First-principles data

crystal	system	method	softest optical mode frequency at q = 0 (negative if unstable) [cm⁻¹]
2H-AlP	(0001) biaxial strain, ε = +2%	r2SCAN	116.3